Formula  Space group  Method  Result  experimental value
CsCl-type AlRu  -  r2SCAN  theoretical density 8.02 g/cm3; decomposition energy (negative if stable) -74 meV/atom; cohesive energy Ec 5.66 eV/atom; N(EF) 0.77 per eV per atom  density 7.87 g/cm³ (CsCl type (B2), theoretical density)
NbIBr3  Immm  r2SCAN+rVV10  net magnetic moment μ 0.0 μB/atom  -
Sn2NiSr  Cmcm, #63  r2SCAN+rVV10  formation energy per atom -0.5 eV/atom  -
(10-10)-oriented Ga2MoTi3 surface  P-3m1, #164  r2SCAN  specific surface energy 2.3 J m⁻²  -
AlMnPt2  I4/mmm, #139  r2SCAN  formation energy per atom -0.9 eV/atom  -
(100)-oriented HgAg2SiSe2S2 surface  C2, #5  the study of adsorption in HSE06 (starting from r2SCAN's structures)  energy of adsorption of CO from the Heyd–Scuseria–Ernzerhof (HSE06) functional -0.17 eV  -
TiZn2Ge  P4/mmm  PBEsol  compression modulus 119 GPa  -
Zr2MgO5  Cmcm, #63  r2SCAN  compression modulus 154 GPa  -